compound  symmetry  functional  result
thulium nickel boride TmNiB$_4$  Pbam  r2SCAN  avg. Bader vol. (Tm) 12.3 Å^3; avg. Bader vol. (Ni) 9.9 Å^3; avg. Bader vol. (B) 8.4 Å^3
intermetallic La$_5$Co$_2$  C2/c  r2SCAN  avg. Bader vol. (La) 29.7 Å^3; avg. Bader vol. (Co) 25.8 Å^3
AgCuF3  P63/mmc  r2SCAN+U  avg. Bader vol. (Ag) 18.7 Å^3; avg. Bader vol. (Cu) 10.8 Å^3; avg. Bader vol. (F) 13.5 Å^3
cesium thallium chloride Cs$_5$TlCl$_6$  C2/m  r2SCAN+rVV10  avg. Bader vol. (Cs) 39.5 Å^3; avg. Bader vol. (Tl) 34.9 Å^3; avg. Bader vol. (Cl) 38.3 Å^3